Simulation summary

At the r2SCAN+D3(BJ) level, NbMoReWS8 (space group Pmm2) (-1% biaxial strain in the (010) plane) shows a lattice parameter a of 3.204 Å, a b lattice parameter of 11.98 Å, a unit-cell parameter c of 5.492 Å, a density of 6.420 g/cc, a mean nearest-neighbour distance of 2.396 Å and a shortest W nearest-neighbour distance of 2.406 Å.
At the PBE level, K4SbTaO6 (space group P3, No. 143) shows a wavenumber of the lowest-lying optical phonon at the Brillouin zone centre (negative if imaginary) of 57.61 cm-1.
At the PBE level, MnCo7 (space group Cmm2, No. 35) (ε_[100] = +3%, uniaxial) shows a magnetization M of 1.7 μB per atom.
According to GFN1-xTB (tight binding), SnSi9 (space group R3m, No. 160) has a V/N of 23 A^3/atom.
According to PBE, PdSb (space group P63/mmc, No. 194) (wurtzite starting geometry) has an average DOS within approximately ±0.2 eV of the Fermi level of 0.690 states/eV per atom and a relative energy E_rel (reference: P63/mmc structure) of 260.7 meV per atom.
At the LDA level, RbOH (space group P21/m, No. 11) shows a directionally averaged hole effective mass (harmonic mean) of 1.624 m_0.
According to r2SCAN, Na3PaF8 (space group I4/mmm, No. 139) (ε_[001] = +2.4%, uniaxial) has a wavenumber of the lowest-lying optical phonon at the Brillouin zone centre (negative if imaginary) of 44.87 cm-1, an ε∞ (isotropic average) of 2.176, a directionally averaged long-wavelength refractive index of 1.475 and a Δn (ne − no) of -0.009.
According to GFN1-xTB (tight binding), HfZr3S8 (space group P1, No. 1) (ε_[100] = -2.4%, uniaxial) has a computed VBM–CBM gap of 0.7 eV.
At the PET-OMat-S (machine-learned potential) level, Ba2SnTiO6 (space group P4/mmm) (+1.5% biaxial strain in the (001) plane) (remark: without LO-TO splitting) shows a maximum zone-center phonon frequency (no LO-TO splitting) of 660 cm-1.
According to SevenNet-l3i5 (machine-learned potential), Y3TaO7 (space group Cmmm, No. 65) has a VRH shear modulus G of 83.66 GPa, a Young's modulus (Voigt–Reuss–Hill average) of 213.2 GPa, a νH of 0.274, a speed of sound (longitudinal, polycrystalline) of 6.633 km/s, a polycrystalline shear wave velocity of 3.701 km/s and a θD from the mean sound velocity of 511.1 K.
According to PBE, In2NS (space group R-3m, No. 166) has a ΔEf of 0.1 eV per atom.
At the PBE level, SnO2 (space group P6222, No. 180) (remark: doubtful) shows a directionally averaged hole effective mass (harmonic mean) of 6.354 m_0.
According to PBE, In2AlBZrO6 (space group R3m, No. 160) has a density of 4.492 g/cc, a mean nearest-neighbour distance of 1.822 Å, a lattice parameter a of 5.644 Å, a unit-cell parameter c of 18.28 Å and a mean radius of the first coordination shell around the indium site of 3.221 Å.
According to r2SCAN+rVV10, a sheet of Li3Ga2FeS6 (remark: not the ground state) has a highest spin magnetic moment among all atomic sites of 3.630 Bohr magnetons.
According to MACE-MPA-0 (machine-learned potential), NiCo2Ge2 (space group P3m1, No. 156) has a V/N of 13 A^3/atom.
According to MEAM (force field), C5Si7 (space group P3m1, No. 156) (under 3 GPa) has a V/N of 12 A^3/atom.